Task: estimate the r2SCAN meta-GGA result for Ni5Zn4In in No. 123.
Answer: n(In 5p) per atom summed over filled states 2.6 and occupied In 5p band center relative to the Fermi level -4.29 eV

Task: estimate the r2SCAN meta-GGA result for Ba2LaSbO6 in Fm-3m.
Answer: n(Ba 5p) per atom summed over filled states 5.9, Ba 5p-band center vs. VBM (occupied states) -11.11 eV, n(La 5d) per atom summed over filled states 1.4, La 5d-band center vs. VBM (occupied states) -2.31 eV, n(La 4f) per atom summed over filled states 0.3 and La 4f-band center vs. VBM (occupied states) -1.27 eV

Q: What does r2SCAN meta-GGA give for MnAs2 in Pnnm?
A: The n(Mn 3d) per atom summed over filled states is 5.5, the occupied Mn 3d band center relative to the Fermi level is -3.27 eV, the n(As 4s) per atom summed over filled states is 1.7, the occupied As 4s band center relative to the Fermi level is -11.16 eV, the n(As 4p) per atom summed over filled states is 3.6 and the occupied As 4p band center relative to the Fermi level is -3.36 eV.

Q: What does r2SCAN+rVV10 give for Bi2In3S7 in No. 36?
A: The n(S 3p) per atom summed over filled states is 4.6 and the occupied S 3p band center relative to the Fermi level is -4.08 eV.